According to r2SCAN meta-GGA, ZrTaRu2 (P4/mmm, no. 123) has a Ta–Ru nearest-neighbor distance of 2.77 Å and a Zr–Ru nearest-neighbor distance of 2.77 Å.
At the r2SCAN meta-GGA level, SrNiAgGe (P4/nmm, no. 129) shows a Ni–Ge nearest-neighbor distance of 2.33 Å, a nearest-neighbour Ag–Ag distance of 2.83 Å and a Sr–Ge nearest-neighbor distance of 3.22 Å.
According to r2SCAN+rVV10, Ba6Pt2Au (P-31m) has a Ba–Pt nearest-neighbor distance of 3.11 Å and a Ba–Au nearest-neighbor distance of 3.24 Å.
At the r2SCAN+U level, SrNi3Rh4O12 (Im-3, no. 204) shows a Ni–O nearest-neighbor distance of 1.93 Å, a Rh–O nearest-neighbor distance of 2.00 Å and a Sr–O nearest-neighbor distance of 2.68 Å.
At the r2SCAN meta-GGA level, Ir3PtGa4 (P4/mmm) shows an Ir–Ga nearest-neighbor distance of 2.62 Å and a Pt–Ga nearest-neighbor distance of 2.73 Å.
According to r2SCAN meta-GGA, HfF4 (I4_1/amd, no. 141) has a Hf–F nearest-neighbor distance of 2.05 Å.
According to r2SCAN meta-GGA, Pt3In2Sn (Cmcm, no. 63) has a Pt–Sn nearest-neighbor distance of 2.71 Å and a Pt–In nearest-neighbor distance of 2.76 Å.
At the r2SCAN meta-GGA level, Tl2Cu2ZrS4 (C2/m, no. 12) shows a Cu–S nearest-neighbor distance of 2.29 Å, a Zr–S nearest-neighbor distance of 2.60 Å and a Tl–S nearest-neighbor distance of 3.13 Å.